Q: What does PET-MAD-S 1.6 (machine-learned potential) give for BrCl3Fr6H2 (Cm) (biaxially strained by -3% in the (100) plane)?
A: The E_strained − E_unstrained is 4.306 meV per atom and the average in-plane stress (tensile positive) is -0.551 GPa.

Q: What does DFT-PBEsol give for GaLiPtZr (F-43m) (biaxially strained by +4.5% in the (001) plane)?
A: The E_strained − E_unstrained is 32.17 meV per atom and the average in-plane stress (tensile positive) is 7.381 GPa.

Task: estimate the AM05 result for AgBaBiSr (F-43m) (biaxially strained by +1.5% in the (111) plane).
Answer: E_strained − E_unstrained 2.562 meV per atom and average in-plane stress (tensile positive) 0.863 GPa

Task: estimate the DFT-PBEsol result for MgS2Te2Zn3 (C2) (-0.8% [100] uniaxial strain).
Answer: E_strained − E_unstrained 0.256 meV per atom and uniaxial stress (tension positive) -0.423 GPa

Task: estimate the DFT-r2SCAN result for IrNaTe2 (P63/mmc) (+1.5% biaxial strain in (0001), no Poisson relaxation).
Answer: E_strained − E_unstrained 5.692 meV per atom and average in-plane stress (tensile positive) 2.263 GPa

Task: estimate the DFT (LDA) result for SiSn (P63mc) (-1.5% biaxial strain in (0001), no Poisson relaxation).
Answer: E_strained − E_unstrained 6.514 meV per atom and average in-plane stress (tensile positive) -2.769 GPa

Task: estimate the r2SCAN+D3(BJ) result for Ca3GeO8Sr3 (C2/m) (biaxially strained by -1.5% in the (001) plane).
Answer: E_strained − E_unstrained 5.518 meV per atom and average in-plane stress (tensile positive) -4.022 GPa

Q: What does DFT (LDA) give for I4InK2Na (P2/m) (+1.5% [010] uniaxial strain)?
A: The E_strained − E_unstrained is 0.351 meV per atom and the uniaxial stress (tension positive) is 0.201 GPa.

Q: What does MACE-MPA-0 (machine-learned potential) give for Fe4HfPd (F-43m) (applied [110]–[001] shear of +4.5%)?
A: The E_strained − E_unstrained is 8.336 meV per atom and the shear stress is 4.283 GPa.

Q: What does TM give for zinc-blende OZn (+1.5% [001] uniaxial strain)?
A: The E_strained − E_unstrained is 0.342 meV per atom and the uniaxial stress (tension positive) is 0.652 GPa.

Task: estimate the DFT-r2SCAN result for PbSi5Sn2 (P-42m) (-0.75% [001] uniaxial strain).
Answer: E_strained − E_unstrained 0.378 meV per atom and uniaxial stress (tension positive) -0.603 GPa

Q: What does GFN1-xTB (tight binding) give for beta-GaN (applied [110]–[001] shear of +4.5%)?
A: The E_strained − E_unstrained is 5.691 meV per atom and the shear stress is 3.131 GPa.

Task: estimate the BEEF-vdW result for KB3S5 (P1) (-1.2% uniaxial strain along [010]).
Answer: E_strained − E_unstrained 1.444 meV per atom and uniaxial stress (tension positive) -1.554 GPa

Q: What does rev-vdW-DF2 give for ZnAl2SnO6 (P-3m1) (+2.4% biaxial strain in the (0001) plane, other dimensions held)?
A: The E_strained − E_unstrained is 14.58 meV per atom and the average in-plane stress (tensile positive) is 8.505 GPa.

Task: estimate the PET-OMat-S (machine-learned potential) result for Ag2BaSi2 (I4/mmm) (biaxially strained by +1% in the (110) plane).
Answer: E_strained − E_unstrained 1.485 meV per atom and average in-plane stress (tensile positive) 1.040 GPa

Task: estimate the SevenNet-0 (machine-learned potential) result for MnP-type GeNi (-3% [010] uniaxial strain).
Answer: E_strained − E_unstrained 1.464 meV per atom and uniaxial stress (tension positive) -1.073 GPa

Q: What does DFT-HSE06 give for AlNi7 (I4/mmm) (biaxially strained by -0.75% in the (100) plane) (remark: doubtful)?
A: The E_strained − E_unstrained is -0.528 meV per atom and the average in-plane stress (tensile positive) is -2.526 GPa.

Q: What does DFT (LDA) give for Ga2In2SSe3 (Pm) (biaxially strained by -2% in the (001) plane)?
A: The E_strained − E_unstrained is 6.604 meV per atom and the average in-plane stress (tensile positive) is -2.177 GPa.

Q: What does PET-MAD-S 1.6 (machine-learned potential) give for As2Mo (C2/m) (biaxially strained by +1.6% in the (001) plane)?
A: The E_strained − E_unstrained is 6.718 meV per atom and the average in-plane stress (tensile positive) is 3.747 GPa.

Q: What does PET-OMAD-S (machine-learned potential) give for stannite Cu2SiTe4Zn (I-42m) (+0.75% [110] uniaxial strain)?
A: The E_strained − E_unstrained is 0.290 meV per atom and the uniaxial stress (tension positive) is 0.482 GPa.

Q: What does PET-OMat-S (machine-learned potential) give for AgCaH6Rh (F-43m) (-0.75% [001] uniaxial strain)?
A: The E_strained − E_unstrained is 0.118 meV per atom and the uniaxial stress (tension positive) is -0.495 GPa.

Task: estimate the MACE-MPA-0 (machine-learned potential) result for CuPd2Sn (I4/mmm) (biaxially strained by -4.5% in the (010) plane).
Answer: E_strained − E_unstrained 30.03 meV per atom and average in-plane stress (tensile positive) -5.784 GPa

Q: What does DFT-r2SCAN give for Hg2Mg2Se3Te (R3m) (biaxially strained by +1% in the (11-20) plane)?
A: The E_strained − E_unstrained is 1.331 meV per atom and the average in-plane stress (tensile positive) is 0.720 GPa.

Task: estimate the DFT-r2SCAN result for AlCaGa3O7 (P1) (+1% [010] uniaxial strain).
Answer: E_strained − E_unstrained 0.272 meV per atom and uniaxial stress (tension positive) 0.722 GPa